Computed values

## 4H-SiC [P6_3mc], Na dopant on a Si site (Na_Si), 4H phase, k-type Si position, uncharged defect, 3 unpaired e⁻, mean over all directions
HSE06 (partly with r²SCAN force constants) + T-matrix and Boltzmann transport results
remark: the same calculation in r2SCAN missed its lab check; leaves out scattering by the defect's spin or reorientation; the change in the bonds probably reaches beyond the atoms calculated; from a small supercell, whose images affect the defect strongly
lattice thermal conductivity κL (300 K, 1e17 defects/cm³): 469 W/(m·K)
κL at 300 K with 1 × 10¹⁸ defects/cm³: 447 W/(m·K)
phonon thermal conductivity at 300 K and a defect density of 1 × 10¹⁹ cm⁻³: 352 W/(m·K)
κ_latt(300 K) at a defect concentration of 1×10²⁰ cm⁻³: 184 W/(m·K)